a learned potential, quasi-harmonic to first order, on a structure that the potential relaxed and DFT didn't run on La4 Sn3 (I-43d, cubic) finished: thermal expansion coefficient along the c axis at room temperature from a machine-learned potential = 10.0 ppm/°C
a learned potential, quasi-harmonic to first order, on a structure that the potential relaxed and DFT didn't run on Mg2TiIr5B2 (P4/mbm) finished: thermal expansion coefficient along the c axis at room temperature from a machine-learned potential = 7.1 ppm/°C
a learned potential, quasi-harmonic to first order, on a structure that the potential relaxed and DFT didn't run on Ba1 Pt1 Sr1 (R3m, rhombohedral) finished: thermal expansion coefficient along the c axis at room temperature from a machine-learned potential = 12.0 ppm/°C
a learned potential, quasi-harmonic to first order, on a structure that the potential relaxed and DFT didn't run on Ti3W2Ga3H (P63/mcm) finished: thermal expansion coefficient along the c axis at room temperature from a machine-learned potential = 13.5 ppm/°C
a learned potential, quasi-harmonic to first order, on a structure that the potential relaxed and DFT didn't run on As4 Cu3 Nd4 Sb4 (P-42m, tetragonal) finished: thermal expansion coefficient along the c axis at room temperature from a machine-learned potential = 17.5 ppm/°C
a learned potential, quasi-harmonic to first order, on a structure that the potential relaxed and DFT didn't run on O15 Te3 W2 (R-3c, rhombohedral) finished: thermal expansion coefficient along the c axis at room temperature from a machine-learned potential = 1.6 ppm/°C
a learned potential, quasi-harmonic to first order, on a structure that the potential relaxed and DFT didn't run on Ir3 Mg2 Si1 (P63/mmc, hexagonal) finished: thermal expansion coefficient along the c axis at room temperature from a machine-learned potential = 5.4 ppm/°C
a learned potential, quasi-harmonic to first order, on a structure that the potential relaxed and DFT didn't run on Ni1 P3 (Im-3, cubic) finished: thermal expansion coefficient along the c axis at room temperature from a machine-learned potential = 7.1 ppm/°C
PET-MAD, quasi-harmonic to first order, on a structure that the potential relaxed and DFT didn't run on Hf3Zr3IrAl2 (P-62m) finished: thermal expansion coefficient along the c axis at room temperature from a machine-learned potential = 14.9 ppm/°C
a learned potential, quasi-harmonic to first order, on a structure that the potential relaxed and DFT didn't run on B4 Ba1 Pd12 (Im-3, cubic) finished: thermal expansion coefficient along the c axis at room temperature from a machine-learned potential = 10.2 ppm/°C
a learned potential, quasi-harmonic to first order, on a structure that the potential relaxed and DFT didn't run on La1 Pd1 Sn1 (Imm2, orthorhombic) finished: thermal expansion coefficient along the c axis at room temperature from a machine-learned potential = 9.0 ppm/°C
a learned potential, quasi-harmonic to first order, on a structure that the potential relaxed and DFT didn't run on B2 Hg2 Mg1 Rh5 (P4/mbm, tetragonal) finished: thermal expansion coefficient along the c axis at room temperature from a machine-learned potential = 10.5 ppm/°C
a learned potential, quasi-harmonic to first order, on a structure that the potential relaxed and DFT didn't run on Rh4IrGe3 (Pbam) finished: thermal expansion coefficient along the c axis at room temperature from a machine-learned potential = 16.9 ppm/°C
a learned potential, quasi-harmonic to first order, on a structure that the potential relaxed and DFT didn't run on BaTc4Sb12 (Im-3) finished: thermal expansion coefficient along the c axis at room temperature from a machine-learned potential = 9.7 ppm/°C
a learned potential, quasi-harmonic to first order, on a structure that the potential relaxed and DFT didn't run on Bi3 Pd1 Zr5 (P63/mcm, hexagonal) finished: thermal expansion coefficient along the c axis at room temperature from a machine-learned potential = 13.5 ppm/°C
a learned potential, quasi-harmonic to first order, on a structure that the potential relaxed and DFT didn't run on MgNi2RuB2 (P6222) finished: thermal expansion coefficient along the c axis at room temperature from a machine-learned potential = 2.5 ppm/°C